rhombohedral MgNiFeRuO6 in R3, no. 146; r2SCAN meta-GGA; energetic preference for ferromagnetism over the lowest-lying alternative ordering -171 meV per magnetic atom